First-principles data

1. Zn$_2$SnSe$_4$ in I$\bar{4}$, vanadium incorporated on the Sn sublattice, 1 of 5 replaced: HSE06 (remark: doubtful: it includes the strain energy of another functional's geometry) ΔE$_{sub}$ -0.56 eV
2. CaWO4 in C2/c, Mg substituting for Ca, 1 in 4: BEEF-vdW ΔE$_{sub}$ 2.35 eV
3. discandium carbide (Sc$_2$C) in P$\bar{3}$m1, Si incorporated on the C sublattice, 1 of 9 replaced: PBEsol ΔE$_{sub}$ 1.57 eV
4. TaWN in P31m, S incorporated on the N sublattice (site 2 of 2), 1 of 9 replaced: MACE-MPA-0 (machine-learned potential) ΔE$_{sub}$ 2.10 eV
5. ordered Hg$_{0.6}$Zn$_{0.4}$Se in Cm, Li incorporated on the Hg sublattice (site 2 of 3), 1 of 9 replaced: MACE-MPA-0 (machine-learned potential) ΔE$_{sub}$ -1.62 eV
6. ordered Ba$_{2.5}$Ca$_{0.5}$Mg$_2$ in P4/mmm, Al incorporated on the Mg sublattice (site 2 of 2), 1 of 16 replaced: BEEF-vdW (remark: doubtful: it includes the strain energy of another functional's geometry) ΔE$_{sub}$ -0.08 eV
7. V$_2$W$_3$N$_5$ in P$\bar{6}$m2, Sn incorporated on the vanadium sublattice, 1 of 8 replaced: r²SCAN+D3(BJ) (remark: doubtful: the cells may differ in a second way, such as a distortion that only some of them made, so their differences needn't come from the stated change) ΔE$_{sub}$ 5.83 eV
8. ordered GeSe$_{0.5}$Te$_{0.5}$ in R3m, Bi incorporated on the Te sublattice, 1 of 7 replaced: HSE06 (remark: doubtful: it includes the strain energy of another functional's geometry) ΔE$_{sub}$ 1.20 eV
9. MgSc$_2$Ir in Fm$\bar{3}$m, Mn incorporated on the Sc sublattice, 1 of 16 replaced: PBEsol ΔE$_{sub}$ 1.43 eV
10. Ba$_2$CuO$_3$ in Immm, Ru incorporated on the Cu sublattice, 1 of 5 replaced: r2SCAN ΔE$_{sub}$ -0.42 eV
11. Zr2Pd9Cu in P4/mmm, Hf substituting for Zr, 1 in 4: r²SCAN+D3(BJ)-ATM ΔE$_{sub}$ -0.12 eV
12. Pd$_2$AgZn in Fm$\bar{3}$m, Co incorporated on the Pd sublattice, 1 of 16 replaced: r²SCAN+rVV10 (remark: doubtful: the run may have ended in a false, metastable or unconverged electronic or spin state) ΔE$_{sub}$ 1.94 eV
13. SrHfP$_2$ in R3m, Sb incorporated on the P sublattice (6-fold site), 1 of 14 replaced: r²SCAN+SOC (remark: doubtful: it includes the strain energy of another functional's geometry) ΔE$_{sub}$ 1.48 eV
14. Ba$_2$Cu$_6$P$_3$ in P$\bar{6}$2m, Ca incorporated on the Ba sublattice, 1 of 6 replaced: PET-MAD-S 1.6 (machine-learned potential) ΔE$_{sub}$ 0.67 eV
15. wurtzite ZnO in P63mc, Nb substituting for Zn, 1 in 18: SevenNet-0 (machine-learned potential) ΔE$_{sub}$ 1.07 eV
16. MoPt2Si3 in Pmc21, Ag substituting for Pt (10-fold site), 1 in 8: PBEsol ΔE$_{sub}$ 2.04 eV